crystal & symmetry & case & theory & remark & result \\
\hline
AgGaSeTe & Cc & -2.4% biaxial strain in the (001) plane & PW91 & - & hole mass (harmonic mean over directions) 0.105 m_e \\
ordered Sc0.5Ga0.5N & No. 115 & +4.5% [100] uniaxial strain & PBEsol & - & hole mass (harmonic mean over directions) 1.367 m_e; energy relative to the unstrained cell 13.42 meV/atom; uniaxial stress, positive in tension 7.130 GPa \\
Zn2SeTe & R3m & - & PBE & - & hole mass (harmonic mean over directions) 0.175 m_e \\
AgBeN & No. 14 & - & vdW-DF2 & - & hole mass (harmonic mean over directions) 0.746 m_e \\
Pb2ZrGeO6 & Amm2 & Amm2 order with 50% unlike pairs & LAK & - & hole mass (harmonic mean over directions) 0.578 m_e \\
AgInPCl & No. 156 & - & PBE & - & hole mass (harmonic mean over directions) 0.199 m_e; shear modulus (Hill average) 16.75 GPa; Young's modulus (Hill average) 44.35 GPa; elastic constant C11 70.57 GPa; elastic constant C12 32.39 GPa \\
Y3CF5 & P-62m & at 4 GPa & r2SCAN & doubtful & hole mass (harmonic mean over directions) 0.625 m_e \\
GeSi2O6 & No. 5 & +3% (001) biaxial strain, out-of-plane dimension fixed & r2SCAN & doubtful & hole mass (harmonic mean over directions) 3.362 m_e \\
ordered CsSnCl1.5Br1.5 & No. 47 & - & PBE & - & hole mass (harmonic mean over directions) 0.078 m_e; energy relative to the P-4m2 order -2.982 meV/atom \\
ordered Ge0.125Si0.875C & No. 156 & - & PBEsol & - & hole mass (harmonic mean over directions) 0.630 m_e; shear modulus (Hill average) 180.7 GPa; Young's modulus (Hill average) 424.5 GPa; elastic constant C11 484.1 GPa; elastic constant C12 112.0 GPa \\
BiSbSe3 & No. 9 & +2% (100) biaxial strain, out-of-plane dimension fixed & WC & doubtful: the gap is so narrow that the bands may be inverted & hole mass (harmonic mean over directions) 0.599 m_e \\
CdZnS2 & R3m & -2.4% uniaxial strain along [0001] & PBEsol & - & hole mass (harmonic mean over directions) 0.324 m_e; energy relative to the unstrained cell 3.872 meV/atom; uniaxial stress, positive in tension -2.205 GPa \\